Ge3Sn2Pb3 (Fmm2); r2SCAN (remark: doubtful: the cell and its end members may not have kept one structure); energy of mixing ΔE<sub>mix</sub> (reference states: Ge<sub>3</sub>Sn<sub>5</sub> and Ge<sub>3</sub>Pb<sub>5</sub>, both in space group Fmm2) 18.64 meV atom⁻¹